Computed values

Task: estimate the harmonic transition-state theory on optB88-vdW//rev-vdW-DF2 result for (CH<sub>3</sub>)<sub>3</sub>CNH<sub>2</sub>(ad) → CH<sub>3</sub>C(CH<sub>2</sub>)(CH<sub>3</sub>)NH<sub>2</sub>(ad) + H(ad) on Mo(110) with toluene precoverage 1.1 nm⁻² (cell cross-section 1.75 nm^2) (remark: the same calculation in rev-vdW-DF2 missed its lab check on clean surfaces' barriers; any barrier to entering the layer is left out; may be too fast, as any rise to the separated fragments isn't counted).
Answer: log10 of the reaction probability per collision from the gas (300 °C, if the layer doesn't block it) -0.1

Task: estimate the harmonic transition-state theory on RPBE//rev-vdW-DF2 result for the reaction Ru(hfac)2(CO)2* → Ru(CF3C(O)CC(CF3)O)(hfac)(CO)2* + H* on Ru(0001) precovered with 3.8 NH per nm² (1.59 nm² cell, hfac: hexafluoroacetylacetonate) (remark: any barrier to entering the layer is left out; may be too fast, as any rise to the separated fragments isn't counted).
Answer: log10 of the reaction probability per collision from the gas (300 °C, if the layer doesn't block it) -33.0

Q: What does harmonic transition-state theory on r2SCAN+rVV10//rev-vdW-DF2 give for H<sub>2</sub>O* → OH* + H* on Rh(211) precovered with 1.7 hfac nm⁻² (1.78 nm² cell, hfac: hexafluoroacetylacetonate) (remark: the same calculation in rev-vdW-DF2 missed its lab check on clean surfaces' barriers; the layer has a lower arrangement that the search missed; counts from the reactant's rearranged layer; the search may have missed a lower arrangement of the layer; any barrier to entering the layer is left out; the slab's lower magnetic state isn't used)?
A: The log10 of the reaction probability per collision from the gas (300 °C, if the layer doesn't block it) is -1.8.

Task: estimate the harmonic transition-state theory on r2SCAN+rVV10//rev-vdW-DF2 result for the reaction Ir(C2H4)2(acac)* → Ir(C2H4)(acac)* + C2H4* on Ir(111) precovered with 7.4 O per nm² (1.61 nm² cell, acac: acetylacetonate) (remark: the same calculation in rev-vdW-DF2 missed its lab check on clean surfaces' barriers; any barrier to entering the layer is left out; may be too fast, as any rise to the separated fragments isn't counted).
Answer: log10 of the reaction probability per collision from the gas (300 °C, if the layer doesn't block it) 0.0